{"formula": "triclinic MgV4O10", "sg": "No. 2", "case": "at T = 300 K", "xc": "r2SCAN+U", "lattice thermal conductivity [W m⁻¹ K⁻¹]": 9.0, "lattice thermal conductivity without isotope scattering [W m⁻¹ K⁻¹]": 9.0, "lattice thermal conductivity κ_L for 100 nm grains [W m⁻¹ K⁻¹]": 5.7, "phonon thermal diffusivity D_ph [mm²/s]": 3.7, "C_V/V [MJ/(m³ K)]": 2.45, "mode-heat-capacity-weighted average anharmonic linewidth as a percentage of frequency": 1.8}
{"formula": "Ni2MnSnO6", "sg": "R3", "case": "at 300 K", "xc": "r2SCAN+U", "lattice thermal conductivity [W m⁻¹ K⁻¹]": 17, "lattice thermal conductivity without isotope scattering [W m⁻¹ K⁻¹]": 17, "lattice thermal conductivity κ_L for 100 nm grains [W m⁻¹ K⁻¹]": 7.8, "phonon thermal diffusivity D_ph [mm²/s]": 5.6, "C_V/V [MJ/(m³ K)]": 3.05, "mode-heat-capacity-weighted average anharmonic linewidth as a percentage of frequency": 1.1}
{"formula": "monoclinic Zr3O3N2", "sg": "No. 8", "case": "at T = 300 K", "xc": "DFT-r2SCAN", "κ_ph ∥ a [W m⁻¹ K⁻¹]": 8.7, "κ_L along b [W m⁻¹ K⁻¹]": 12, "c-axis lattice thermal conductivity [W m⁻¹ K⁻¹]": 12}
{"formula": "wurtzite InAs", "sg": "P63mc", "case": "at 600 K", "xc": "r2SCAN+rVV10", "κ_ph ∥ a [W m⁻¹ K⁻¹]": 9.2, "κ_L along b [W m⁻¹ K⁻¹]": 9.2, "c-axis lattice thermal conductivity [W m⁻¹ K⁻¹]": 9.7}
{"formula": "tetragonal MgGaAlO4", "sg": "No. 91", "case": "at T = 300 K", "xc": "DFT-r2SCAN", "κ_ph ∥ a [W m⁻¹ K⁻¹]": 39, "κ_L along b [W m⁻¹ K⁻¹]": 39, "c-axis lattice thermal conductivity [W m⁻¹ K⁻¹]": 40}
{"formula": "InSiSe3", "sg": "P-31m", "case": "at 600 K", "xc": "r2SCAN+rVV10", "κ_ph ∥ a [W m⁻¹ K⁻¹]": 2.1, "κ_L along b [W m⁻¹ K⁻¹]": 2.1, "c-axis lattice thermal conductivity [W m⁻¹ K⁻¹]": 0.78}
{"formula": "orthorhombic OsSb2", "sg": "No. 58", "case": "at T = 600 K", "xc": "DFT-r2SCAN", "κ_ph ∥ a [W m⁻¹ K⁻¹]": 12, "κ_L along b [W m⁻¹ K⁻¹]": 13, "c-axis lattice thermal conductivity [W m⁻¹ K⁻¹]": 11}
{"formula": "rhombohedral ordered Sr0.5Ca0.5In2O4", "sg": "No. 160", "case": "at T = 600 K", "xc": "DFT-r2SCAN", "κ_ph ∥ a [W m⁻¹ K⁻¹]": 3.0, "κ_L along b [W m⁻¹ K⁻¹]": 3.0, "c-axis lattice thermal conductivity [W m⁻¹ K⁻¹]": 2.8}
{"formula": "monoclinic Ag2CuMnO4", "sg": "No. 10", "case": "at T = 300 K", "xc": "r2SCAN+U", "lattice thermal conductivity [W m⁻¹ K⁻¹]": 13, "lattice thermal conductivity without isotope scattering [W m⁻¹ K⁻¹]": 14, "lattice thermal conductivity κ_L for 100 nm grains [W m⁻¹ K⁻¹]": 9.4, "phonon thermal diffusivity D_ph [mm²/s]": 4.9, "C_V/V [MJ/(m³ K)]": 2.75, "mode-heat-capacity-weighted average anharmonic linewidth as a percentage of frequency": 1.6}
{"formula": "β-PbO", "case": "at T = 300 K", "xc": "r2SCAN+rVV10", "κ_ph ∥ a [W m⁻¹ K⁻¹]": 1.4, "κ_L along b [W m⁻¹ K⁻¹]": 3.4, "c-axis lattice thermal conductivity [W m⁻¹ K⁻¹]": 6.9, "measured": "PbO (phase not stated): thermal conductivity = 2.77 W/(m K) (ceramic, 311 K, not fully dense, bulk density 7.98 g/cm3, high vacuum apparatus), thermal conductivity = 2.77 W/(m K) (ceramic, 311 K, bulk density 7.98 g/cm3, not fully dense)"}
{"formula": "BaCuV2O7", "sg": "Pnma", "case": "at 600 K", "xc": "DFT-r2SCAN", "lattice thermal conductivity [W m⁻¹ K⁻¹]": 1.6, "lattice thermal conductivity without isotope scattering [W m⁻¹ K⁻¹]": 1.6, "lattice thermal conductivity κ_L for 100 nm grains [W m⁻¹ K⁻¹]": 1.5, "phonon thermal diffusivity D_ph [mm²/s]": 0.60, "C_V/V [MJ/(m³ K)]": 2.68, "mode-heat-capacity-weighted average anharmonic linewidth as a percentage of frequency": 6.5}
{"formula": "trigonal CaBiSbO6", "sg": "No. 163", "case": "at T = 300 K", "xc": "DFT-r2SCAN", "κ_ph ∥ a [W m⁻¹ K⁻¹]": 9.2, "κ_L along b [W m⁻¹ K⁻¹]": 9.2, "c-axis lattice thermal conductivity [W m⁻¹ K⁻¹]": 3.6}
{"formula": "orthorhombic Ca2MnAs2", "sg": "No. 36", "case": "at T = 600 K", "xc": "DFT-r2SCAN", "lattice thermal conductivity [W m⁻¹ K⁻¹]": 1.5, "lattice thermal conductivity without isotope scattering [W m⁻¹ K⁻¹]": 1.5, "lattice thermal conductivity κ_L for 100 nm grains [W m⁻¹ K⁻¹]": 1.3, "phonon thermal diffusivity D_ph [mm²/s]": 0.92, "C_V/V [MJ/(m³ K)]": 1.67, "mode-heat-capacity-weighted average anharmonic linewidth as a percentage of frequency": 2.9}
{"formula": "tetragonal NdSeF", "sg": "No. 129", "case": "at T = 300 K", "xc": "DFT-r2SCAN", "lattice thermal conductivity [W m⁻¹ K⁻¹]": 4.5, "lattice thermal conductivity without isotope scattering [W m⁻¹ K⁻¹]": 4.5, "lattice thermal conductivity κ_L for 100 nm grains [W m⁻¹ K⁻¹]": 3.4, "phonon thermal diffusivity D_ph [mm²/s]": 2.2, "C_V/V [MJ/(m³ K)]": 1.99, "mode-heat-capacity-weighted average anharmonic linewidth as a percentage of frequency": 2.3}
{"formula": "tetragonal FeVSbO6", "sg": "No. 102", "case": "at T = 600 K", "xc": "r2SCAN+U", "lattice thermal conductivity [W m⁻¹ K⁻¹]": 6.6, "lattice thermal conductivity without isotope scattering [W m⁻¹ K⁻¹]": 6.6, "lattice thermal conductivity κ_L for 100 nm grains [W m⁻¹ K⁻¹]": 5.1, "phonon thermal diffusivity D_ph [mm²/s]": 1.9, "C_V/V [MJ/(m³ K)]": 3.56, "mode-heat-capacity-weighted average anharmonic linewidth as a percentage of frequency": 3.6}
{"formula": "B20 RuSi", "case": "at T = 300 K", "xc": "DFT-r2SCAN", "lattice thermal conductivity [W m⁻¹ K⁻¹]": 16, "lattice thermal conductivity without isotope scattering [W m⁻¹ K⁻¹]": 17, "lattice thermal conductivity κ_L for 100 nm grains [W m⁻¹ K⁻¹]": 9.1, "phonon thermal diffusivity D_ph [mm²/s]": 5.8, "C_V/V [MJ/(m³ K)]": 2.74, "mode-heat-capacity-weighted average anharmonic linewidth as a percentage of frequency": 0.66}